DFT results

We ran r2SCAN on SrPt4B4 [I4/m] and found that its net magnetization is 0.0 μB per atom.
We ran PBE0 on Ba3Mg2(CO3)4(C2O4) [P-1, no. 2] and found that its net magnetization is 0.0 μB per atom.
When CeMg8Zr [P-6m2, no. 187] is calculated with PBE, the net magnetization is 0.0 μB per atom.
We ran r2SCAN on tetragonal BiOCl [P4/nmm] and found that its net magnetization is 0.0 μB per atom.
When Rb4CoO2F3 [P21] is calculated with r2SCAN, the net magnetization is 0.0 μB per atom.
We ran r2SCAN on MoOsSi [Pnma, no. 62] and found that its net magnetization is 0.0 μB per atom.
We ran r2SCAN on BaAuIn3 [I4mm, no. 107] and found that its net magnetization is 0.0 μB per atom.
We ran r2SCAN on NiPt2Zn [P4/mmm, no. 123] and found that its net magnetization is 0.3 μB per atom.
When TiNi9Si2 [P4/mmm, no. 123] is calculated with r2SCAN, the net magnetization is 0.0 μB per atom.
When LaPt2Be2 [I4/mmm] is calculated with r2SCAN, the net magnetization is 0.0 μB per atom.
We ran rev-vdW-DF2 on TlLu2AsS2 [P-3m1, no. 164] and found that its net magnetization is 0.0 μB per atom.
We ran r2SCAN on ScHfCo2 [Fm-3m] and found that its net magnetization is 0.3 μB per atom.
When Li2MgZrO4 [P2/c, no. 13] is calculated with r2SCAN, the net magnetization is 0.0 μB per atom.
When BaZnSi [P-6m2, no. 187] is calculated with r2SCAN, the net magnetization is 0.0 μB per atom.
We ran r2SCAN+rVV10 on Li2MgSnS4 [Pmn2_1, no. 31] and found that its net magnetization is 0.0 μB per atom.
We ran r2SCAN on CaN2 (calcium diazenide) [I4/mmm, no. 139] and found that its net magnetization is 0.0 μB per atom.
We ran r2SCAN on CsHgBr3 [P6_3/mmc, no. 194] and found that its net magnetization is 0.0 μB per atom.
We ran r2SCAN+U on LiNiInF6 [P321] (remark: the magnetic order is undecided) and found that its net magnetization is 0.1 μB per atom.
When LaCrS3 [Pnma, no. 62] is calculated with r2SCAN+rVV10, the net magnetization is 0.0 μB per atom.
We ran r2SCAN on Bi2Si2O7 [P-1, no. 2] and found that its net magnetization is 0.0 μB per atom.
We ran r2SCAN on OsSbS [P2_1/c, no. 14] and found that its net magnetization is 0.0 μB per atom.
We ran r2SCAN+U on Mg4Co2GeO8 [P3m1, no. 156] (remark: the magnetic order is undecided) and found that its net magnetization is 0.0 μB per atom.
When TaMnB [P-62m, no. 189] is calculated with PBE, the net magnetization is 0.0 μB per atom.
We ran PBE0 on KPbF3 [R-3] and found that its net magnetization is 0.0 μB per atom.